[binary-encounter-Bethe (BEB) theory on G0W0 levels//ωB97X-D3(BJ)] gaseous RuCl3(OH), name: trichloro(hydroxo)ruthenium (remark: not checked against measurements): total electron ionization cross section at 70 eV = 17.4 Å², total electron ionization cross section at 100 eV = 17.0 Å², total electron ionization cross section at 200 eV = 13.6 Å², total electron ionization cross section at 500 eV = 8.03 Å², total electron ionization cross section at 1000 eV = 4.87 Å²
[binary-encounter-Bethe (BEB) theory on G0W0 levels//ωB97X-D3(BJ)] gaseous CFCl2, name: dichlorofluoromethyl radical (remark: not checked against measurements): total electron ionization cross section at 70 eV = 9.12 Å², total electron ionization cross section at 100 eV = 9.05 Å², total electron ionization cross section at 200 eV = 7.38 Å², total electron ionization cross section at 500 eV = 4.42 Å², total electron ionization cross section at 1000 eV = 2.70 Å²
[binary-encounter-Bethe (BEB) theory on G0W0 levels//ωB97X-D3(BJ)] gaseous Sb(iPr)Cl2, name: dichloro(isopropyl)antimony (remark: not checked against measurements): total electron ionization cross section at 70 eV = 20.3 Å², total electron ionization cross section at 100 eV = 19.3 Å², total electron ionization cross section at 200 eV = 14.7 Å², total electron ionization cross section at 500 eV = 8.38 Å², total electron ionization cross section at 1000 eV = 5.01 Å²
[binary-encounter-Bethe (BEB) theory on G0W0 levels//ωB97X-D3(BJ)] gaseous Ge(OH)3, name: trihydroxogermanium (remark: not checked against measurements): total electron ionization cross section at 70 eV = 9.08 Å², total electron ionization cross section at 100 eV = 9.13 Å², total electron ionization cross section at 200 eV = 7.63 Å², total electron ionization cross section at 500 eV = 4.66 Å², total electron ionization cross section at 1000 eV = 2.87 Å²
[binary-encounter-Bethe (BEB) theory on G0W0 levels//ωB97X-D3(BJ)] gaseous GaMe3(OMe2), name: (dimethyl ether)trimethylgallium (remark: not checked against measurements): total electron ionization cross section at 70 eV = 21.2 Å², total electron ionization cross section at 100 eV = 20.7 Å², total electron ionization cross section at 200 eV = 16.7 Å², total electron ionization cross section at 500 eV = 10.1 Å², total electron ionization cross section at 1000 eV = 6.21 Å²
[binary-encounter-Bethe (BEB) theory on G0W0 levels//ωB97X-D3(BJ)] gaseous MoS2, name: molybdenum disulfide (remark: not checked against measurements): total electron ionization cross section at 70 eV = 14.1 Å², total electron ionization cross section at 100 eV = 13.2 Å², total electron ionization cross section at 200 eV = 9.89 Å², total electron ionization cross section at 500 eV = 5.58 Å², total electron ionization cross section at 1000 eV = 3.33 Å²
[binary-encounter-Bethe (BEB) theory on G0W0 levels//ωB97X-D3(BJ)] gaseous SiBrI3, name: bromotriiodosilane (remark: not checked against measurements): total electron ionization cross section at 70 eV = 23.2 Å², total electron ionization cross section at 100 eV = 21.1 Å², total electron ionization cross section at 200 eV = 15.3 Å², total electron ionization cross section at 500 eV = 8.32 Å², total electron ionization cross section at 1000 eV = 4.89 Å²
[binary-encounter-Bethe (BEB) theory on G0W0 levels//ωB97X-D3(BJ)] gaseous MgCl(SH), name: chloro(sulfanyl)magnesium (remark: not checked against measurements): total electron ionization cross section at 70 eV = 10.5 Å², total electron ionization cross section at 100 eV = 9.74 Å², total electron ionization cross section at 200 eV = 7.18 Å², total electron ionization cross section at 500 eV = 3.97 Å², total electron ionization cross section at 1000 eV = 2.35 Å²
[binary-encounter-Bethe (BEB) theory on G0W0 levels//ωB97X-D3(BJ)] gaseous ZnCl(acac), name: (acetylacetonato)chlorozinc (remark: not checked against measurements): total electron ionization cross section at 70 eV = 20.4 Å², total electron ionization cross section at 100 eV = 20.4 Å², total electron ionization cross section at 200 eV = 17.2 Å², total electron ionization cross section at 500 eV = 10.7 Å², total electron ionization cross section at 1000 eV = 6.72 Å²
[binary-encounter-Bethe (BEB) theory on G0W0 levels//ωB97X-D3(BJ)] gaseous MoCl5(NiPr2), name: pentachloro(diisopropylamido)molybdenum (remark: not checked against measurements; spin-contaminated): total electron ionization cross section at 70 eV = 42.3 Å², total electron ionization cross section at 100 eV = 40.8 Å², total electron ionization cross section at 200 eV = 31.8 Å², total electron ionization cross section at 500 eV = 18.4 Å², total electron ionization cross section at 1000 eV = 11.1 Å²
[binary-encounter-Bethe (BEB) theory on G0W0 levels//ωB97X-D3(BJ)] gaseous Ta(CH2Ph)Cl4, name: (benzyl)tetrachlorotantalum (remark: not checked against measurements): total electron ionization cross section at 70 eV = 35.1 Å², total electron ionization cross section at 100 eV = 33.7 Å², total electron ionization cross section at 200 eV = 26.2 Å², total electron ionization cross section at 500 eV = 15.1 Å², total electron ionization cross section at 1000 eV = 9.10 Å²
[binary-encounter-Bethe (BEB) theory on G0W0 levels//ωB97X-D3(BJ)] gaseous GaMe2(OtBu), name: (tert-butoxo)dimethylgallium (remark: not checked against measurements): total electron ionization cross section at 70 eV = 23.0 Å², total electron ionization cross section at 100 eV = 22.5 Å², total electron ionization cross section at 200 eV = 18.2 Å², total electron ionization cross section at 500 eV = 10.9 Å², total electron ionization cross section at 1000 eV = 6.75 Å²
[binary-encounter-Bethe (BEB) theory on G0W0 levels//ωB97X-D3(BJ)] gaseous Ti(OMe)4(OH2), name: aquatetramethoxotitanium (remark: not checked against measurements): total electron ionization cross section at 70 eV = 26.2 Å², total electron ionization cross section at 100 eV = 26.1 Å², total electron ionization cross section at 200 eV = 21.6 Å², total electron ionization cross section at 500 eV = 13.1 Å², total electron ionization cross section at 1000 eV = 8.06 Å²
[binary-encounter-Bethe (BEB) theory on G0W0 levels//ωB97X-D3(BJ)] gaseous Si(nPr)(OMe), name: methoxo(propyl)silicon (remark: not checked against measurements): total electron ionization cross section at 70 eV = 17.5 Å², total electron ionization cross section at 100 eV = 16.8 Å², total electron ionization cross section at 200 eV = 13.2 Å², total electron ionization cross section at 500 eV = 7.66 Å², total electron ionization cross section at 1000 eV = 4.62 Å²
[binary-encounter-Bethe (BEB) theory on G0W0 levels//ωB97X-D3(BJ)] gaseous NbPhCl4, name: tetrachloro(phenyl)niobium (remark: not checked against measurements): total electron ionization cross section at 70 eV = 32.2 Å², total electron ionization cross section at 100 eV = 31.0 Å², total electron ionization cross section at 200 eV = 24.1 Å², total electron ionization cross section at 500 eV = 13.9 Å², total electron ionization cross section at 1000 eV = 8.37 Å²
[binary-encounter-Bethe (BEB) theory on G0W0 levels//ωB97X-D3(BJ)] gaseous AlH2(NMe2), name: (dimethylamido)dihydridoaluminium (remark: not checked against measurements): total electron ionization cross section at 70 eV = 12.5 Å², total electron ionization cross section at 100 eV = 11.9 Å², total electron ionization cross section at 200 eV = 9.18 Å², total electron ionization cross section at 500 eV = 5.27 Å², total electron ionization cross section at 1000 eV = 3.16 Å²
[binary-encounter-Bethe (BEB) theory on G0W0 levels//ωB97X-D3(BJ)] gaseous IrClBr, name: bromochloroiridium (remark: not checked against measurements): total electron ionization cross section at 70 eV = 13.5 Å², total electron ionization cross section at 100 eV = 12.9 Å², total electron ionization cross section at 200 eV = 10.1 Å², total electron ionization cross section at 500 eV = 5.84 Å², total electron ionization cross section at 1000 eV = 3.52 Å²